Calculations on Mn2V2Cr3Ru (Pmmm) with DFT (PBEsol) (remark: doubtful) yield a compression modulus of 224 GPa.